First-principles data

Within r²SCAN+rVV10 on rev-vdW-DF2 geometries, an ordered monolayer of the carboxylic acid C12H25NO2 (R-COOH → RCOO* + H*, R = 11-aminoundecyl, H* on a surface anion) on bare (001)-oriented monoclinic HfO2 surface (remark: not checked against measurements; the surface may rebuild to a lower form; a small difference, which magnifies errors; at one density or more, includes a rearrangement of the surface) is found to have a grafting energy per additional molecule between grafting densities of 2.53 and 3.79 nm⁻² (negative = favourable) of -3.5 eV.

An O atom (bonded to 3 Ga; 3.71 Å from the defect) at an O vacancy (charge +2; the missing O was bonded to 3 In and 1 Ga; nearest metals In at 2.4 Å, In at 2.5 Å, In at 2.5 Å, Ga at 2.5 Å and Ga at 3.2 Å) in amorphous phase of In-Ga-Zn-O with 1:4:1 cation stoichiometry was studied in r2SCAN (remark: such values missed their lab check; a learned potential made the glass; includes a lasting rearrangement of the glass; the sign means little, as η is near 1), where its ¹⁷O quadrupole coupling C_Q (eQV_zz/h) equals -4.41 MHz and its ηQ equals 0.94.

Within r²SCAN+rVV10, a single P adatom on Mo(211) (remark: the slab's magnetism may be an artefact) is found to have a closest Mo separation at the diffusion saddle point (lowest-barrier hop) of 2.42 Å, a perpendicular height at the transition state for the most favourable hop, referenced to the clean surface's highest atom of 1.18 Å, a Bader charge at the transition state of the lowest-barrier hop of -0.86 e and a size of the adatom's Hirshfeld spin moment at the activated state of the easiest hop of 0.01 μB.

Within HSE06 on r²SCAN geometries, an In atom (bonded to 5 O; to 4 O without the defect; 2.89 Å from the defect) at interstitial H (charge -1; as a hydroxyl; nearest metals In at 2.4 Å, In at 2.6 Å, In at 2.6 Å, In at 2.9 Å and In at 2.9 Å) in amorphous In2O3 (remark: such values missed their lab check, which had only other elements; a learned potential made the glass; it may ionize in a larger cell; metals trap two of the electrons, and in HSE06 such forms are almost never as stable as charge +1; includes a lasting rearrangement of the glass) is found to have a ¹¹⁵In quadrupolar coupling constant C_Q of -241 MHz.

Within r2SCAN, N on O's site with added F near the interface of amorphous SiO2 on amorphous InGaZnO4 (1.3 Å into the amorphous InGaZnO4 from interface 1) (remark: one site in one model; includes a wider rearrangement of the stack; an unsure charge correction; its depth differs with its charge; not checked against measurements) is found to have a binding energy of F relative to a free F atom (positive if bound), charge state +6 before and after binding of 5.81 eV, a binding energy of F relative to a free F atom (positive if bound), charge state +4 before and after binding of 4.89 eV, a binding energy of F relative to a free F atom (positive if bound), charge state +3 before and after binding of 4.44 eV, a binding energy of F relative to a free F atom (positive if bound), charge state +2 before and after binding of 4.82 eV and a binding energy of F relative to a free F atom (positive if bound), charge state +1 before and after binding of 4.52 eV.

Within r2SCAN, an In atom (bonded to 5 O; 3.68 Å from the defect) at an O vacancy (charge 0; the missing O was bonded to 1 In, 1 Ga and 1 Zn; nearest metals Ga at 1.4 Å, Zn at 1.6 Å, In at 2.1 Å, Zn at 3.3 Å and Zn at 3.4 Å) in amorphous phase of In-Ga-Zn-O with 5:1:3 cation stoichiometry (remark: such values missed their lab check, which had only other elements; a learned potential made the glass; the sign means little, as η is near 1) is found to have a ¹¹⁵In quadrupolar coupling constant C_Q of -331 MHz and a ηQ of 1.

an O vacancy near the interface of La-doped HfO2/SiO2 on Si(001) (4.8 Å into the amorphous HfO2 from interface 2, the first interface of SiO2 with HfO2, total charge 0, reaction: the O vacancy + H2 → 2 H on its cations) was studied in HSE06 (remark: one path at one site in one model; not checked against measurements), where its barrier height for the reverse reaction equals 2.37 eV.

Within rev-vdW-DF2, an ordered monolayer of the aminosilane C16H37NSi (O-H* + R-SiMe2(NMe2) → O-SiMe2R* + HNMe2, R = dodecyl) on fully OH-capped 4H-SiC(0001) surface, one OH per topmost Si (2.44 molecules per nm², 1 per cell) (remark: this kind of calculation missed its lab check; on the hexagonally stacked one of this polytype's two terraces; such tilts were far too large) is found to have a cant angle of the chains from the surface normal of 62 °.

a single Sb adatom at an A step (with a square microfacet) of Ru(0001) was studied in transition-state theory on PBEsol (remark: the same calculation in r2SCAN+rVV10 missed its lab check on barriers), where its hop frequency per pathway for crossing the descending step at 25 °C equals 33000 s⁻¹, its hop frequency per pathway for crossing the descending step at 100 °C equals 1.1e+06 s⁻¹, its hop frequency per pathway for crossing the descending step at 250 °C equals 6.5e+07 s⁻¹ and its hop frequency per pathway for crossing the descending step at 400 °C equals 6e+08 s⁻¹.

A free-standing 1.02 nm diameter [100] nanowire of cubic HfN [Fm-3m] (32 atoms per repeat, as Hf16N16) was studied in PBEsol on rescaled r²SCAN geometries (remark: not checked against measurements), where its excess energy with respect to bulk at 0 K equals 0.608 eV/atom and its surface excess energy based on nominal area at 0 K equals 2.18 J/m².

an isolated Mg atom dissolved in a-SiOₓ of composition x = 1.75 (charge +1, Fermi level at mid-gap, mean over cells' lowest sites) was studied in PBEsol on r²SCAN geometries (remark: not checked against measurements; the glass is a bond-switching model), where its solution energy with bulk magnesium as the reference state equals 1.39 eV and its solution energy relative to a free Mg atom equals -0.32 eV.

Ga on Al's site at the perfect basal screw dislocation in hexagonal AlN [P63mc] (Burgers vector 1/3⟨11-20⟩, line along ⟨11-20⟩, core structure: shuffle set, in the middle of a six-membered ring, one defect per 12.4 Å of line) was studied in HSE06 on r²SCAN geometries (remark: not checked against measurements), where its lowest-formation-energy charge state in the dislocation core, EF at midgap equals 0.00 e, its lowest-formation-energy charge state in the bulk crystal, EF at midgap equals 0.00 e and its charge transition level ε(0/-2) at the dislocation core, relative to the bulk VBM equals 4.70 eV.